{"formula": "porous methylated silica glass (SiCOH) containing two CH3 groups per three Si (modeled by Si27C18O45H54)", "case": "reaction Si-CH3 + CH3OH → Si-OCH3 + CH4 of one molecule with one Si-CH3 bond, lowest value found among bonds of this type", "xc": "r²SCAN on r²SCAN+rVV10 geometries", "remark": "the same calculation in r2SCAN+rVV10 missed its lab check on reaction energies; the glass is a bond-switching model", "energy change on reaction (starting from the free gas and the empty glass, by-product lost to the gas phase, negative if energetically favoured) [eV]": -1.23}
{"formula": "the reaction SiCH3* + H* → CH4* + Si* on Pt(111)", "xc": "rev-vdW-DF2", "remark": "not checked against measurements", "ΔE_rxn (species adsorbed separately) [eV]": 0.80}
{"formula": "mono-H-terminated Ge(111), one H per top-layer Ge", "case": "etch step (*Ge)SiCl3 + H(g) → *Ge• + SiHCl3(g) (H• breaking the last Si-Ge back bond, from the Si side), 1.25 nm² slab cell", "xc": "r²SCAN+rVV10", "remark": "not checked against measurements", "energy of the separated products relative to the separated reactants [eV]": -1.04, "reaction energy to the adsorbed products, referenced to the separated reactants, excluding desorption [eV]": -1.35, "energy change on desorption of the gaseous product [eV]": 0.31}
{"formula": "La2Si2O7 with an amorphous structure", "case": "reaction La-O + CH3OH → La-OCH3 + H-O of one molecule with one La-O bond, one bond selected for low TS and product energies, r = 2.16 Å, CN(attacked La) = 6 O, CN(leaving O) = 3 La, angles to the bond at the leaving atom 127° and 138°", "xc": "PBE0-D3(BJ) on r²SCAN+rVV10 geometries", "remark": "the same calculation in r2SCAN+rVV10 missed its lab check on reaction energies; a learned potential made the glass; other bonds change too; the search is unsure in glasses with a metal; the attacked bond doesn't fully break", "product-state energy with the free molecule plus empty glass as the zero of energy (negative = more stable) [eV]": -1.03}